First-principles data

- IrH(PF3)4 + NH2 → Ir(PF3)4 + NH3 (abstraction, gas phase): ωB97X-D3(BJ) ΔS of reaction at 1 bar and 298 K 3.8 J/(mol K), zero-point energy correction to the reaction enthalpy 17.6 kJ/mol
- β-PbF2(111), ligand transfer F* + AlCl(CH3)2 → Cl* + AlF(CH3)2, which hands Cl to a top Pb atom (originally bonded to 7 F), 1.35 nm² cell: rev-vdW-DF2//r2SCAN+rVV10 (remark: not checked against measurements) E_ads of the reactant prior to reaction (more negative = stronger binding) -1.53 eV
- reaction Ni(acac)2(g) + CH3CH2OH(g) → Ni(s) + 2 Hacac(g) + CH2CHOH(g), Hacac: acetylacetone (enol), acac: acetylacetonate: RPBE//rev-vdW-DF2 (remark: this method missed its lab check, putting depositions too far uphill) ZPE-uncorrected reaction energy (electronic energies only) 0.60 eV, ΔG_rxn (200 °C, each gas at 1 bar) -0.41 eV, ΔG_rxn (300 °C, each gas at 1 bar) -0.59 eV, ΔG_rxn (400 °C, each gas at 1 bar) -0.77 eV
- amorphous indium gallium zinc oxide with an atomic ratio of In:Ga:Zn = 10:1:1, O atom (of those within 4 Å) whose 1s level changes most at an O vacancy (charge 0): HSE06 on r2SCAN geometries (remark: such values missed their lab check; a learned potential made the glass; some sites may ionize in a larger cell; some sites aren't minima in HSE06; some sites include a lasting rearrangement of the glass) mean ¹⁷O abs(C_Q), 8 sites bonded to 4 In 2.55 MHz
- gaseous Pt(NH2)3F3: PW6B95-D3(BJ)//ωB97X-D3(BJ) (remark: spin-contaminated) singlet–triplet gap (E_T − E_S) 17.1 kJ/mol
- galena (lead monosulfide), interstitial fluorine, μ_i = μ_i(pure element) for every species: rev-vdW-DF2 with HSE06 band edges (remark: a lower state may be missing; not checked against measurements) defect formation energy with E_F halfway between the VBM and CBM -2.54 eV, equilibrium charge state for a mid-gap Fermi level -1 e
- Sc_Si in the topmost plane of tetragonal WSi2(112) (Si termination): rev-vdW-DF2 height of Sc relative to the top atomic plane of the clean surface 0.34 Å, off-site displacement of Sc 0.36 Å, d_min(Sc–W) 2.72 Å, d_min(Sc–Si) 2.76 Å, QTAIM charge of Sc 1.30 e, maximal displacement magnitude among host atoms 0.22 Å
- gas-phase dissociative ionization e⁻ + NiH(iPr-amd) → NiH⁺ + iPr-amd + 2 e⁻, iPr-amd: N,N'-diisopropylacetamidinato: r2SCAN-D4//ωB97X-D3(BJ) (remark: not checked against measurements) thermochemical threshold at 0 K 11.76 eV
- Si on C's site near the interface of nitrided SiO2 on the polar faces of 4H-SiC, 3.8 Å into the 4H-SiC from interface 1, the Si face, (0001), of 4H-SiC against nitrided SiO2, at a site bonded to 4 Si: r²SCAN (remark: one site in one model; the same calculation in HSE06 missed its lab check) trap energy E_T − E_V for the +1/0 transition, with E_V of 4H-SiC 0.07 eV
- Al3 In1 P4 (space group P-43m, #215), interstitial silicon, ordered compound, μ_i set to the pure elements: HSE06 (remark: a lower state may be missing; not checked against measurements) defect formation energy with E_F halfway between the VBM and CBM 3.83 eV, equilibrium charge state for a mid-gap Fermi level 2 e, defect formation energy of the +2 charge state for E_F at the valence band edge 1.43 eV, defect formation energy of the -2 charge state for E_F at the valence band edge 8.60 eV
- beta-trisilicon tetranitride, titanium dopant on a silicon site next to a silicon-on-nitrogen antisite defect, charge +3, spin 1, on the N site with 3 Si at a mean 1.74 Å, about Cs symmetry, nucleus: Si with 4 N at 1.67 to 1.88 Å and 1 Si at 2.50 Å, 2.95 Å from the atom with the most spin: HSE06 net spin within the atom's Voronoi cell 0.003 electrons, s-projected spin magnetization within the atom's PAW sphere 0.001 electrons, d-orbital spin population in the atom's PAW sphere 0.001 electrons
- hafnium(IV) oxide (space group Pca21, #29), oxygen vacancy next to a zirconium dopant on a hafnium site, charge -1, spin 1/2, on the O site with 4 Hf at a mean 2.18 Å, about C1 symmetry, nucleus: O with 2 Hf at 2.01 to 2.08 Å and 1 Zr at 2.21 Å, 2.21 Å from the atom with the most spin: DD-PBE0 on HSE06 geometries (remark: the electron may be partly the host's own) isotropic hyperfine parameter a for ¹⁷O -8.42 MHz, anisotropic ¹⁷O hyperfine coupling constant b (A∥ = a + 2b) -3.86 MHz, ¹⁷O nuclear quadrupole coupling e²Qq/h 1.85 MHz, net spin within the atom's Voronoi cell 0.053 electrons
- clean Al(100) + 0.8 Cl/nm², recoil ejection of Cl from the surface, outermost surface Cl, 2-fold coordinated to Al, kicked straight out along the normal, lateral cell area 1.27 nm², 0 K: r²SCAN mean chlorine-aluminum bond length to the surface before the kick 2.38 Å, initial Bader charge of the Cl recoil atom -0.89 e, average Bader charge on the bonded Al neighbours prior to recoil 0.40 e
- amorphous In-Zn oxide (In:Zn = 5:1), O atom (bonded to 3 In; to 4 In without the defect; 3.87 Å from the defect) at interstitial H (charge +1; as a hydroxyl; nearest metals Zn at 2.4 Å, In at 2.7 Å, In at 2.8 Å, In at 3.0 Å and In at 3.5 Å): HSE06 on r2SCAN geometries (remark: such values missed their lab check; a learned potential made the glass) ¹⁷O quadrupole coupling C_Q (eQV_zz/h) 2.40 MHz
- B-ditantalum pentoxide, iron dopant on a tantalum site, μ_i = μ_i(pure element) for every species: HSE06 (remark: a hybrid suits this metal reservoir poorly; not checked against measurements) defect formation energy with E_F halfway between the VBM and CBM 6.13 eV, equilibrium charge state for a mid-gap Fermi level -2 e, defect formation energy of the +1 charge state for E_F at the valence band edge 7.97 eV, defect formation energy of the -1 charge state for E_F at the valence band edge 9.74 eV, defect formation energy of the -2 charge state for E_F at the valence band edge 10.88 eV, defect formation energy of the -3 charge state for E_F at the valence band edge 14.66 eV
- Ga-doped polar orthorhombic ZrO2 (Pca2₁) with Ga on 12.5% of cation sites and charge-compensating vacancies on 3.12% of O sites, Zr28Ga4O62 SQS supercell, one configuration, matched to the polar phase's (001) plane at -2% biaxial strain, own lowest-energy orientation: PBEsol (remark: not checked against measurements) relative energy ΔE (vs. monoclinic film) 12.9 meV per formula unit
- aluminium nitride, rhenium dopant on an aluminum site, charge +2, spin 1, about C3v symmetry, nucleus: N with 1 Re at 1.91 Å and 3 Al at 1.95 to 1.97 Å, 1.91 Å from the atom with the most spin, mean of 3 alike: PBEsol on HSE06 geometries a_iso(¹⁴N) -1.09 MHz, ¹⁴N anisotropic hyperfine constant b (A∥ = a + 2b) 1.71 MHz, ¹⁴N NQCC 0.85 MHz, net spin within the atom's Voronoi cell 0.114 electrons
- clean (110) surface of molybdenum, band of the antisymmetric deformation of CH3 bonded to Mo and Si (mixed with the umbrella of CH3 bonded to Mo and Si; the lower in wavenumber of 2 such; one mode per cell) at the reacting site after the step SiMe3(NMe2) → SiMe3* + NMe2*, 1.1 nm² surface cell: PBEsol (remark: not checked against measurements; the product may have lower forms) absolute IR intensity A per cell (E-field perpendicular to the surface) 0.0 km/mol
- zinc-blende GaP (space group F-43m), N on P's site next to a vacancy of P, charge +1, C1 symmetry: PBEsol at r2SCAN's lattice smallest bond length r(N–Ga) at the defect centre (64-site cell, one-point Brillouin-zone sampling) 1.956 Å
- (101)-oriented α-cristobalite SiO2 with a single-silanol surface concentration of 4.9 × 10¹⁴ cm⁻², surface O atom (bonded to Si, and to Si of the adsorbate; 0.3 Å below the adsorbate-free surface's top heavy atom) beside the adsorbed product of the step O-SiHMe(OEt)* + O3 → O-SiH(OEt)(OOOMe)* (earlier: SiHMe(OEt)2 binds at O-H and loses OEt as EtOH), surface coverage 0.61 nm⁻²: r2SCAN+rVV10 (remark: the product may have lower forms) bond length d(O-Si) 1.61 Å, interatomic distance of the O-Si bond (substrate to adsorbate) 1.61 Å
- reaction Cu(dmap)2* → Cu(dmap)* + dmap* on Al-terminated θ-CuAl2(001) precovered with 10.9 O per nm², 1.83 nm² cell, dmap: 1-dimethylamino-2-propoxide: rev-vdW-DF2 (remark: this method missed its lab check on clean surfaces' barriers; the layer has a lower arrangement that the search missed; the surface itself rearranges; the layer rearranges into a higher form than its reference, and a lower one may exist; the clean surface was searched harder than the layer; it binds differently on the clean surface; the clean surface's cell may differ in width; the clean surface's value is doubtful) transition-state energy relative to that on the clean surface, both referenced to the gas phase 1.19 eV
- the first transition state in the aqueous cleavage of the Si-N bond of Si(NH2)F2-NHSiH3 (a cluster model of silicon nitride) by H2PO4⁻, 3 further explicit waters, etchant at 1 mol/L, associative path; at this point: Si-O forms and H transfer: B3LYP-D4/C-PCM r(Si–N_leaving) 1.696 Å, imaginary frequency magnitude 137 cm-1, internuclear distance of the nascent Si–O bond 2.311 Å, entering group–reaction centre–leaving group angle 81 °
- gas-phase dissociative ionization e⁻ + AlCl(NMe2)2 → Al(NMe2)2 + Cl⁺ + 2 e⁻: CCSD(T)//ωB97X-D3(BJ) (remark: not checked against measurements) thermochemical threshold at 0 K 18.14 eV
- decomposition of surface-bound RuF5 to surface-bound RuF4 and F on Ru(0001) with 15.7 coadsorbed Zn atoms per nm², supercell area of 1.02 nm²: rev-vdW-DF2 (remark: this method missed its lab check on clean surfaces' barriers) E_TS − E(gas-phase reactant) -2.68 eV, transition-state energy relative to that on the clean surface, both referenced to the gas phase 1.46 eV